DFT results

With HSE06 on r2SCAN geometries, we obtain for an In atom (bonded to 5 O; 3.50 Å from the defect) at an O vacancy holding one H (charge -1; as H on metal; the missing O was bonded to 1 In and 3 Zn; nearest metals Zn at 1.7 Å, In at 2.0 Å, Zn at 2.3 Å, Zn at 3.1 Å and Zn at 3.2 Å) in underdense amorphous InGaZnO4 of density 4.75 g/cm³ (remark: such values missed their lab check, which had only other elements; a learned potential made the glass; it may ionize in a larger cell; metals trap two of the electrons, and in HSE06 such forms are almost never as stable as charge +1) a C_Q(¹¹⁵In) of 261 MHz.